First-principles data

Task: estimate the r2SCAN+rVV10 result for a cluster of 4 Mg atoms on a single layer of 1T-PtSe2 (lowest heaped or upright form).
Answer: shortest Mg-Mg bond length in the cluster 2.96 angstrom, shortest interatomic distance to Se in the surface 2.63 angstrom, cluster net spin magnetic moment from Hirshfeld analysis 0.1 Bohr magnetons and adhesion energy relative to the free cluster frozen in its supported geometry (positive = bound) 3.57 eV